Calculations on delta-Pd2Al3 in P-3m1 with r2SCAN yield a first moment of the normalized palladium partial phonon density of states of 145 1/cm and a first moment of the normalized aluminum partial phonon density of states of 257 1/cm.

Calculations on monoclinic Al2Se2S in C2/m with r2SCAN+rVV10 yield a first moment of the normalized aluminum partial phonon density of states of 291 1/cm, a first moment of the normalized selenium partial phonon density of states of 152 1/cm and a first moment of the normalized sulfur partial phonon density of states of 235 1/cm.